First-principles data

## wurtzite beryllium oxide (P63mc)
PBEsol results
lowest optical phonon at the zone centre (negative if imaginary): 323.7 cm⁻¹
mean lattice thermal conductivity at 300 K: 367.3 W/(m K)
lattice thermal conductivity across the c axis at 300 K: 368.9 W/(m K)
lattice thermal conductivity along the c axis at 300 K: 364.1 W/(m K)
mean lattice thermal conductivity at 300 K with a single isotope of each element: 375.1 W/(m K)
experiment: thermal conductivity 260 W/(m K) (wurtzite), thermal conductivity 370 W/(m K) (bromellite, in the basal plane), thermal conductivity 220 W/(m K)